Calculated properties

We ran r2SCAN meta-GGA on Na3FeH7 [No. 136] and found that its mean Bader basin volume (Na) is 9.4 Å³, its mean Bader basin volume (Fe) is 10.9 Å³ and its mean Bader basin volume (H) is 9.8 Å³.
When Co2TeSeBr2 [No. 25] is calculated with r2SCAN+rVV10, the mean Bader basin volume (Co) is 11.0 Å³, the mean Bader basin volume (Te) is 25.5 Å³, the mean Bader basin volume (Se) is 23.4 Å³ and the mean Bader basin volume (Br) is 30.7 Å³.
When Y3Zn3Ga [No. 44] is calculated with r2SCAN meta-GGA, the mean Bader basin volume (Y) is 18.3 Å³, the mean Bader basin volume (Zn) is 25.1 Å³ and the mean Bader basin volume (Ga) is 24.2 Å³.
When palladium diphosphide [No. 15] is calculated with r2SCAN meta-GGA, the mean Bader basin volume (Pd) is 17.8 Å³ and the mean Bader basin volume (P) is 16.4 Å³.
When Ba2Au3In4Bi [No. 115] is calculated with r2SCAN meta-GGA, the mean Bader basin volume (Ba) is 28.4 Å³, the mean Bader basin volume (Au) is 30.7 Å³, the mean Bader basin volume (In) is 24.2 Å³ and the mean Bader basin volume (Bi) is 32.5 Å³.
When C18H26Lu2N2O20 [P-1] is calculated with r2SCAN+rVV10, the mean Bader basin volume (N) is 15.0 Å³, the mean Bader basin volume (H) is 3.4 Å³, the mean Bader basin volume (Lu) is 11.4 Å³, the mean Bader basin volume (C) is 8.1 Å³ and the mean Bader basin volume (O) is 16.8 Å³.
When Y2Cu2SnSi [P-6m2] is calculated with r2SCAN meta-GGA, the mean Bader basin volume (Y) is 16.0 Å³, the mean Bader basin volume (Cu) is 17.9 Å³, the mean Bader basin volume (Sn) is 28.7 Å³ and the mean Bader basin volume (Si) is 25.5 Å³.
When LaMg2Pd4Zn [No. 166] is calculated with r2SCAN meta-GGA, the mean Bader basin volume (La) is 23.2 Å³, the mean Bader basin volume (Mg) is 6.0 Å³, the mean Bader basin volume (Pd) is 24.8 Å³ and the mean Bader basin volume (Zn) is 12.4 Å³.
We ran r2SCAN meta-GGA on LaPtSn3 [No. 65] and found that its mean Bader basin volume (La) is 24.3 Å³, its mean Bader basin volume (Pt) is 26.1 Å³ and its mean Bader basin volume (Sn) is 26.6 Å³.
We ran r2SCAN meta-GGA on HfPt2Ga2 [No. 59] and found that its mean Bader basin volume (Hf) is 13.2 Å³, its mean Bader basin volume (Pt) is 23.4 Å³ and its mean Bader basin volume (Ga) is 14.6 Å³.
When NiO2 [R-3m] is calculated with r2SCAN+U+rVV10, the mean Bader basin volume (Ni) is 6.6 Å³ and the mean Bader basin volume (O) is 11.2 Å³.
We ran r2SCAN meta-GGA on YScZn [No. 194] and found that its mean Bader basin volume (Y) is 18.4 Å³, its mean Bader basin volume (Sc) is 16.1 Å³ and its mean Bader basin volume (Zn) is 34.2 Å³.